HISS gives an As vacancy near the interface of HfO2 on GaAs(110) (5.0 Å into the GaAs from interface 1, the upper (110) face of GaAs against HfO2, at a site bonded to 4 Ga, Fermi level at the VBM of GaAs, against grey As) (remark: one site in one model; the defect moves or rebonds away from this site; not checked against measurements) a ΔEf, charge state -2 of 6.51 eV and a ΔEf, charge state -3 of 7.30 eV. r2SCAN+rVV10 gives HfO2 in the orthorhombic Pbcn structure with 3.12% Ca and 6.25% Ta substitution on the cation sublattice (zero external stress, random alloy modelled by one Hf29Ta2CaO64 SQS) (remark: not checked against measurements) an energy relative to the polar orthorhombic Pca2_1 phase of 61.9 meV per formula unit. HSE06 predicts that N in an interstitial position neighboring Ta at the Hf position in monoclinic HfO2 (lowest-energy configuration for each charge state) (remark: the pair may not be bound; the supercell may bias an open shell's anisotropy; not checked against measurements) has a strain derivative of the defect formation energy, dE_f/dε, for biaxial tension in the (001) plane, q = +3, EF at the VBM of -11 meV/% and a strain derivative of the defect formation energy under uniaxial tension along [100], charge state +3, Fermi level at the VBM of 68 meV/%. PBEsol on rescaled r2SCAN geometries predicts that a free-standing 0.77 nm diameter [010] nanowire of Cu3Al (Pmmn) (with the a axis shorter than b, 20 atoms per repeat, as Al5Cu15, 300 K, current along the wire) (remark: not checked against measurements) has a ballistic conductance of 5.55 G₀, a ballistic conductance normalised to cross-sectional area of 0.923 ×10¹⁵ S/m², a (G_bal/A)/(G_bal/A)_bulk of 0.961 and a ratio of electrical conductivity to that of the bulk for a common constant relaxation time of 0.684. r2SCAN+rVV10 gives the etch step (*N)3Si(NH2) + HF(g) → (*N)2SiF(NH2) + *NH (HF breaking the Si-N back bond, with a neighbouring group of the surface as the proton's relay) on amorphous Si3N4 slab bearing 4.3 NH2 and 4.3 NH per square nanometer of surface (initial coordination shell of the reacting Si: 4 N at 1.72, 1.75, 1.77 and 1.77 Å, scissile bond 1.77 Å, supercell area 1.16 nm²) (remark: not checked against measurements; its edge-sharing tetrahedra may be unusually reactive; one patch of a glass that a learned potential made; one site of one small amorphous model; the surface is metastable, as it has a lower form) a reaction energy from separated reactants to product of -1.22 eV. HSE06 predicts that Ge on Ga's site next to Li on Ga's site in wurtzite GaN (P63mc) (charge +1, spin 1, about C1 symmetry, nucleus: Ga with 4 N at 1.92 to 1.95 Å, 3.88 Å from the atom with the most spin) has a ⁶⁹Ga quadrupole coupling constant of 13.6 MHz, a quadrupole asymmetry parameter of 0.56, an atomic spin population (Voronoi partitioning) of -0.006 electrons, a net s-electron spin within the atom's projector augmented-wave sphere of -0.006 electrons, a p contribution to the site's PAW-sphere spin magnetisation of -0.011 electrons and a d contribution to the site's PAW-sphere spin magnetisation of 0.009 electrons. PBEsol at r2SCAN's lattice predicts that a missing Al atom neighboring N at the O position in theta-Al2O3 (charge +4, at a 3-fold site of O, Cs symmetry, local vibrational mode: the highest of 3) (remark: its lab check passed, but had no case like this; the structure may be metastable in r2SCAN) has an ω_harm (100-site cell, 1 k-point) of 1408 1/cm. r2SCAN gives an In atom (with a share of the trapped electrons; neighbours O at 2.15, 2.20, 2.20, 2.27 and 2.37 Å; nearest metal In at 2.82 Å; 2.1 Å from the defect) at an O vacancy with one H 2.6 Å away (charge -1; as H on metal; the missing O was bonded to 4 In; the metals nearest to the vacant site are In at 1.8 Å, In at 2.1 Å, In at 2.3 Å, In at 3.0 Å and In at 3.9 Å) in amorphous In2O3 (remark: a learned potential made the glass; it may ionize in a larger cell; metals trap two of the electrons, and in HSE06 such forms are almost never as stable as charge +1) a change in atomic-sphere s occupancy Δns (same atom, with the defect minus without) of 0.06. LDA predicts that a bilayer of α-In2Se3-type Al2Se3 (fourfold side down) on α-In2Se3-type Al2Se3 (fourfold side up) sliding from AcBbA BaAcB to AcBbA CbBaC stacking (sites labeled bottom to top, uppercase for anions and lowercase for cations) (remark: not checked against measurements) has a fixed lattice constant (a = a_monolayer) of 3.711 Å and a peak interlayer shear stress (out of AcBbA CbBaC stacking) of 271 MPa. r2SCAN with a full core hole gives an O atom (of a hydroxyl; neighbours Ga at 2.15 Å (which has 5 O), In at 2.16 Å (5 O), In at 2.35 Å (6 O); H at 0.979 Å; 0.98 Å from the defect) at interstitial H (charge +1; as a hydroxyl; nearest metals Ga at 2.5 Å, In at 2.6 Å, In at 2.9 Å, Ga at 3.1 Å and Ga at 3.2 Å) in amorphous In-Ga-O with In:Ga = 1:1 (broadened by 1 eV, energy scale aligned to the experimental peak of ZnO) (remark: such values missed their lab check; a learned potential made the glass) an O K-edge absorption threshold (taken at a cross-section of 0.25 Mb) of 533.55 eV, a center of mass of the O K-edge XAS spectrum between 528 and 548 eV of 539.14 eV, an energy of the 1st of 2 peaks in the oxygen K-edge X-ray absorption spectrum of 536.6 eV and an O K-edge absorption peak energy (2nd of 2 peaks) of 539.7 eV. DD-PBE0 on HSE06 geometries predicts that Hf on Al's site next to interstitial N in wurtzite AlN (P63mc) (charge +1, spin 1/2, about C1 symmetry, nucleus: Al with 4 N at 1.86 to 1.89 Å, 5.21 Å from the atom with the most spin) has an aluminum-27 nuclear quadrupole coupling eQV_zz/h of 2.37 MHz and an atomic spin population (Voronoi partitioning) of 0.003 electrons. rev-vdW-DF2 gives the reaction Ru(hfac)2(CO)2* → Ru(hfac)2(CO)* + CO* on Ru(0001) precovered with 5.0 H per nm² (1.59 nm² cell, hfac: hexafluoroacetylacetonate) (remark: the search may have missed a lower arrangement of the layer) a r(Ru···C) of the scissile bond in the transition structure of 2.52 Å, a ν‡ (magnitude of the imaginary frequency, fixed slab) of 82 1/cm, a q_Bader(ads) at the TS of -1.52 e and a zero-point energy contribution to the forward activation barrier of 0.02 eV. PBEsol gives the antipolar Pbca phase of HfO2 with Lu substituted on 6.25% of the cation sites and 1.56% of the O sites vacant for charge compensation (epitaxially strained to the (111) plane of the polar phase at -2% biaxial strain, in its own lowest-energy orientation, single Hf30Lu2O63 SQS) (remark: not checked against measurements) a shortest cell edge in the pseudocubic setting of 4.966 Å, an intermediate-length cell edge in the pseudocubic setting of 5.038 Å and a maximum pseudocubic lattice parameter of 5.188 Å. HSE06-D3(BJ)//r2SCAN+rVV10 gives the reaction O-H* + O-GaMe2* → (O)2GaMe* + CH4 (later ligand exchange; following O-H* + GaMe3 → O-GaMe2* + CH4; the grafted Ga is bonded to one O and one OH of the surface) on OH/H-terminated Si(100)-(2×1) (one of each per dimer, all OH on the same side of the dimer row) (lateral cell size 1.18 nm²) (remark: its k-points omit Γ, so the gap may be too wide) a calculated pre-reaction bandgap of the thin slab with surface states included of 1.96 eV, a top of the slab's occupied states referenced to vacuum before the step of -5.13 eV, a lowest unoccupied eigenvalue of the slab prior to the step (E_vac = 0) of -3.16 eV, a calculated band gap of the thin slab at the transition state (surface states included) of 1.97 eV, a calculated gap between the highest occupied and lowest unoccupied levels of the reacted thin slab (surface states included, any gaseous product removed) of 1.96 eV and a top of the slab's occupied states referenced to vacuum after the step once any gaseous product has left of -4.89 eV. r2SCAN predicts that an extra N atom in amorphous Mo2C (mean over cells) (remark: not checked against measurements; a most stable site has a host atom moved to another place, and a lower one may have been missed; a cell of the glass isn't fully settled; a learned potential made the glass) has a zero-point vibrational energy correction to the dissolution energy at the most favourable site, with respect to N2 gas of 0.02 eV. r2SCAN predicts that 4H-SiC:Be (P63mc, [Be] = 1.3×10²¹ cm⁻³, 2.78% of Si sites) (periodic neutral doping, h-site next to 4 C atoms, host r2SCAN lattice, site symmetry 3m) (remark: not checked against measurements; another form is close in energy, and other methods may prefer it) has an average Be nearest-neighbor distance of 1.918 Å, a shortest bond length around Be of 1.802 Å, a max. Be NN distance of 1.957 Å, a Be off-center displacement of 0.09 Å, a net magnetisation per impurity atom of 0.47 μB and an average first-nearest-neighbor (1NN) distance at the host site prior to substitution of 1.888 Å. a mean-field microkinetic model on rev-vdW-DF2 (worse than guessing on published processes) gives thermal ALD of RhAl on Al/Rh-terminated RhAl(110) from Rh(acac)3, then Al(CH3)2Cl, then H2 (doses: 10 Pa for 2 s then 100 Pa for 10 s then 100 Pa for 10 s, with 5 s purges, acac: acetylacetonate) (remark: this model missed its lab check; the model has no sink for the precursor's carbon, so any that stays limits growth; no growth of RhAl, with solid Al2O3 favoured; that may be false, as this functional puts deposition too far uphill) a net Al deposition per ALD cycle at 300 °C of 0.12 atoms/nm² and a net Rh deposition per ALD cycle at 300 °C of 0.043 atoms/nm². rev-vdW-DF2 predicts that the band of the C-O stretch of CO bonded to Mo (the lower in wavenumber of 2 such; 4 modes per cell) at the reacting site after the step Mo(CO)6 → Mo(CO)5* + CO* on bare aluminum (111) substrate (A_cell = 1.1 nm²) (remark: not checked against measurements; the product may have lower forms) has a per-cell infrared absorption intensity for light polarized normal to the surface of 42 km/mol. LDA on r2SCAN+rVV10 geometries gives a free-standing (101) film of 4 cation layers cut from polar orthorhombic (Pca21) Hf0.5Zr0.5O2 (polar axis c, Hf and Zr in alternate planes, with 1 × (OH⁻ added on the positive face and H⁺ added on the negative face) per 37 Å² cell) (remark: not checked against measurements; sensitive to the arrangement of H) a vacuum level of the positively polarized surface relative to the negatively polarized surface of -0.20 eV. ωB97X-D3(BJ) gives the gas-phase protolysis Co(EtCp)2 + CH3OH → Co(CH3O)(EtCp) + EtCpH (EtCpH: 1-ethylcyclopentadiene) an entropy of reaction at 298 K and 1 bar of 63.6 J/(mol K) and a change in zero-point energy on reaction of -3.5 kJ mol⁻¹. r2SCAN+rVV10 predicts that a slab model of the monoclinic ZrO2 (001) surface (P21/c, free-standing, 6 cation layers) (2×1, no adsorbates, 1 Mg_Zr + 1 V_O / 54 Å², dopants in the outermost cation layer) (remark: this method missed its lab check; the doped film is only metastable with the dopants in the middle) has an E_seg relative to the middle of the film (negative means favorable) of -1.428 eV per Mg. r2SCAN+rVV10 gives a bilayer of WSiGeN4 (N-Ge-N-W-N-Si-N from the bottom) on MoSi2N4 in AbBcBbA AbBcBbA stacking (sites lettered from the bottom, anions in capitals, strained to a common lattice) (remark: not checked against measurements) an energy relative to AbBcBbA BcCaCcB stacking of 70.39 meV per unit cell, an interlayer distance between facing atomic planes of 3.452 Å and an electrostatic potential offset between vacuum plateaus (top minus bottom) of 548.7 mV. optB88-vdW//rev-vdW-DF2 gives the decomposition of TaI5* to TaI4* + I* over aluminum-terminated Al3Ta(110) with preadsorbed hydrogen (17.2 atoms/nm²) (lateral cell area: 1.4 nm²) (remark: the same calculation in rev-vdW-DF2 missed its lab check on clean surfaces' barriers; the surface itself rearranges; the search may have missed a lower arrangement of the layer; may include a further rebuilding of the surface; it binds differently on the clean surface) a coverage-induced shift of the transition-state energy from its clean-surface value, both relative to the gas phase of 0.50 eV. LC-ωPBE-D3(BJ)/SMD//B3LYP-D4 predicts that Si-O scission by HO2⁻(aq) (no O-O scission in the anion, SiO2 modeled as the cluster Si(OSiH3)(OH)F-OSiH3) (with 3 extra explicit water molecules and 1 M etchant, via an associative route) (remark: this method missed its lab check) has a G_rel of the reactant complex (RC) at 25 °C, with the infinitely separated reactants set to zero of -26.6 kJ mol⁻¹, a Gibbs free energy of the first transition state (Si-O bond formation) relative to the separated reactants at 25 °C of 14.7 kJ mol⁻¹, a ΔGIM relative to the sum of the isolated reactants (adduct intermediate, T = 25 °C) of -19.1 kJ mol⁻¹, a ΔG_TS2 relative to the free reactants (Si-O breaking, T = 25 °C) of 43.7 kJ mol⁻¹ and a free energy of the product complex with respect to the isolated reactants at 25 °C of 8.5 kJ mol⁻¹.